Computed values

formula & symmetry & case & functional & result \\
\hline
ScSi$_{2}$ (scandium disilicide) & #141 & constrained to the YSi$_{2}$ lattice & HSE06 & density of states within about 0.2 eV of the Fermi level 0.386 states/eV per atom \\
L12 titanium trialuminide & #221 & +0.5% [110] uniaxial strain & PBEsol & density of states within about 0.2 eV of the Fermi level 0.594 states/eV per atom; mean Fermi velocity 5.189 10⁵ m/s; energy relative to the unstrained cell 0.173 meV/atom; uniaxial stress, positive in tension 0.941 GPa \\